compound & space group & functional & remark & result \\
\hline
Zr3Ti3NbN7 & R3m & MACE-MPA-0 (machine-learned potential) & - & shear modulus (Hill average) 130.7 GPa; Young's modulus (Hill average) 336.6 GPa; elastic constant C11 427.8 GPa; elastic constant C12 167.7 GPa; elastic constant C13 197.7 GPa; elastic constant C33 394.4 GPa \\
Mg2C & Fm-3m & PET-MAD-S 1.6 (machine-learned potential) & - & shear modulus (Hill average) 73.94 GPa; Young's modulus (Hill average) 174.7 GPa; elastic constant C11 272.7 GPa; elastic constant C12 0.57 GPa; elastic constant C44 47.92 GPa; Poisson's ratio (Hill average) 0.181 \\
Mg$_{8}$LaAg$_{4}$ & I4/mmm & MACE-MPA-0 (machine-learned potential) & - & shear modulus (Hill average) 22.37 GPa; Young's modulus (Hill average) 57.85 GPa; elastic constant C11 86.22 GPa; elastic constant C12 22.15 GPa; elastic constant C13 27.90 GPa; elastic constant C33 92.17 GPa \\
ordered HfSe$_{0.5}$Te$_{1.5}$ & P-3m1 & MACE-MPA-0+D3(BJ) (machine-learned potential) & - & shear modulus (Hill average) 23.48 GPa; Young's modulus (Hill average) 55.24 GPa; elastic constant C11 85.42 GPa; elastic constant C12 9.87 GPa; elastic constant C13 10.62 GPa; elastic constant C33 38.94 GPa \\
HfSc$_{5}$Ru$_{8}$In$_{2}$ & P2/m & PET-OMat-S (machine-learned potential) & - & shear modulus (Hill average) 62.06 GPa; Young's modulus (Hill average) 163.8 GPa; highest zone-centre vibration of the computed cell 262.5 cm⁻¹; energy of mixing from Hf3Ru4In and Sc3Ru4In in the R-3m structure -10.43 meV/atom; Poisson's ratio (Hill average) 0.320; longitudinal speed of sound in a polycrystal 5.106 km/s \\
Fe$_{3}$Pt$_{2}$Pd$_{2}$Ni$_{3}$ & P4mm & EAM (force field) & doubtful: it relaxed to a cell whose proportions differ from the given one's by over 8% & shear modulus (Hill average) 49.39 GPa; Young's modulus (Hill average) 135.6 GPa; elastic constant C11 243.3 GPa; elastic constant C12 134.8 GPa; elastic constant C13 169.0 GPa; elastic constant C33 182.3 GPa \\
V$_{5}$Pd & C2/m & MEAM (force field) & doubtful: it relaxed to a cell whose proportions differ from the given one's by over 8% & shear modulus (Hill average) 48.23 GPa; Young's modulus (Hill average) 132.5 GPa; Poisson's ratio (Hill average) 0.374; longitudinal speed of sound in a polycrystal 5.808 km/s; transverse speed of sound in a polycrystal 2.607 km/s; elastic Debye temperature 362.5 K \\
ordered SrPbSi$_{0.25}$Ge$_{0.75}$ & Pm & MACE-MPA-0 (machine-learned potential) & - & shear modulus (Hill average) 10.75 GPa; Young's modulus (Hill average) 29.39 GPa; highest zone-centre vibration of the computed cell 175.2 cm⁻¹; energy of mixing from SrPbSi and SrPbGe in the Pnma structure -0.934 meV/atom; Poisson's ratio (Hill average) 0.368; longitudinal speed of sound in a polycrystal 2.776 km/s \\
Ti$_{3}$Fe$_{5}$RuSi$_{2}$Ge & Cm & PET-OMat-S+D3(BJ) (machine-learned potential) & - & shear modulus (Hill average) 147.1 GPa; Young's modulus (Hill average) 366.7 GPa; highest zone-centre vibration of the computed cell 406.2 cm⁻¹; energy of mixing from Ti3Fe5RuSi3 and Ti3Fe5RuGe3 in the Imm2 structure -0.178 meV/atom; Poisson's ratio (Hill average) 0.247; longitudinal speed of sound in a polycrystal 7.513 km/s \\
Ti$_{4}$Ag$_{7}$Au & I4mm & PET-OMat-S (machine-learned potential) & - & shear modulus (Hill average) 29.24 GPa; Young's modulus (Hill average) 79.63 GPa; highest zone-centre vibration of the computed cell 291.4 cm⁻¹; Poisson's ratio (Hill average) 0.362; longitudinal speed of sound in a polycrystal 3.872 km/s; transverse speed of sound in a polycrystal 1.803 km/s \\
V4AgS8 & I-4m2 & MACE-MPA-0 (machine-learned potential) & - & shear modulus (Hill average) 24.31 GPa; Young's modulus (Hill average) 63.12 GPa; elastic constant C11 88.37 GPa; elastic constant C12 27.68 GPa; elastic constant C13 40.80 GPa; elastic constant C33 73.79 GPa \\
Sr$_{2}$Ca$_{2}$Mg$_{2}$P$_{2}$BiSb & Cm & SevenNet-l3i5 (machine-learned potential) & - & shear modulus (Hill average) 19.58 GPa; Young's modulus (Hill average) 50.35 GPa; highest zone-centre vibration of the computed cell 280.2 cm⁻¹; energy of mixing from SrCaMgPSb and SrCaMgPBi in the Cmc21 structure 0.512 meV/atom; Poisson's ratio (Hill average) 0.286; longitudinal speed of sound in a polycrystal 4.050 km/s \\